DFT results

Gd substituting for Ti in anatase TiO2 [I41/amd] (1 in 10) was studied in OFR2, where its total magnetic moment per cell equals 6 Bohr magnetons and its largest single-site spin moment (m$_{max}$) equals 6.583 Bohr magnetons.
The point defect Cu$_{Co}$ in Ir$_{7}$Co [Fm$\bar{3}$m] (site fraction 1/4) was studied in hybrid DFT (HSE06) (remark: doubtful), where its total magnetic moment per cell equals 10.47 Bohr magnetons.
Within optB88-vdW, F substituting for O (next to 3 Co and 1 Cu) in Cu2CoCrO4 [C2/m] (1 in 16) is found to have a total magnetic moment per cell of 1 Bohr magnetons and a largest single-site spin moment (m$_{max}$) of 2.620 Bohr magnetons.
The point defect P$_{O}$ in Ba$_{2}$ZrSnO$_{6}$ [Fm$\bar{3}$m] (site fraction 1/24) was studied in DFT (PBEsol), where its total magnetic moment per cell equals 1 Bohr magnetons and its largest single-site spin moment (m$_{max}$) equals 0.375 Bohr magnetons.
The point defect Mn$_{Po}^{0}$ in Ba$_{2}$PoMnO$_{6}$ [Fm$\bar{3}$m] (supercell size: 40 atoms) was studied in r2SCAN0 (remark: not the ground state), where its total magnetic moment per cell equals 15 Bohr magnetons and its largest single-site spin moment (m$_{max}$) equals 4.040 Bohr magnetons.
The point defect In$_{Mn}$ (6-fold site) in Mn$_{2}$HfSnO$_{6}$ [R3] (site fraction 1/8) was studied in mBJ, where its total magnetic moment per cell equals 5.926 Bohr magnetons and its largest single-site spin moment (m$_{max}$) equals 4.505 Bohr magnetons.
Within PBEsol+D3, the point defect V$_{Zn}^{0}$ (site 2 of 2) in Mg$_{3}$HgZn$_{2}$Te$_{6}$ [P3m1] (supercell size: 36 atoms) (remark: doubtful: the moment doesn't fit the electron count, so bands are partly filled on this k-mesh) is found to have a total magnetic moment per cell of 1.247 Bohr magnetons and a largest single-site spin moment (m$_{max}$) of 0.140 Bohr magnetons.
Within hybrid DFT (HSE06), a neutral B vacancy in TaMnB4 [P6/mmm] (48-atom cell) (remark: doubtful) is found to have a total magnetic moment per cell of 1.456 Bohr magnetons.
The point defect Hg$_{Na}$ in NaAgF$_{2}$ [R$\bar{3}$m] (site fraction 1/7) was studied in DFT (r2SCAN) (remark: doubtful), where its total magnetic moment per cell equals 0.481 Bohr magnetons and its largest single-site spin moment (m$_{max}$) equals 0.109 Bohr magnetons.
Within DFT (PBEsol), the point defect Fe$_{Li}$ in trigonal lithium niobate (site fraction 1/8) is found to have a total magnetic moment per cell of 3 Bohr magnetons and a largest single-site spin moment (m$_{max}$) of 3.176 Bohr magnetons.
The point defect Al$_{Cd}$ (site 5 of 7) in Cd$_{7}$STe$_{6}$ [R3m] (site fraction 1/21) was studied in r2SCAN+D3(BJ)-ATM (remark: doubtful: the moment doesn't fit the electron count, so bands are partly filled on this k-mesh), where its total magnetic moment per cell equals 0.539 Bohr magnetons and its largest single-site spin moment (m$_{max}$) equals 0.036 Bohr magnetons.
The point defect Co$_{Ir}$ in LiSr$_{3}$IrO$_{6}$ [R$\bar{3}$c] (site fraction 1/4) was studied in DFT (r2SCAN), where its total magnetic moment per cell equals 8 Bohr magnetons.